Calculated properties

Crystal & Symmetry & Theory & Theoretical least direct gap [eV] & Density [g/cm³] \\
\hline
CsAgCoF$_6$ & C2/c & r²SCANh & 2.38 & 4.59 \\